Simulation summary

Crystal  Space group  Method  Remark  Pugh's ratio B/G  Speed of longitudinal sound waves [km s⁻¹]  Transverse sound velocity [km s⁻¹]  Debye-averaged speed of sound [km s⁻¹]  Debye characteristic temperature [K]  Glass limit of κ<sub>lat</sub> [W m⁻¹ K⁻¹]
BaSrNi<sub>3</sub>  P3m1  r2SCAN+rVV10  metallic, and in good metals electrons carry most of the heat  2.66  3.29  1.65  1.85  186  0.42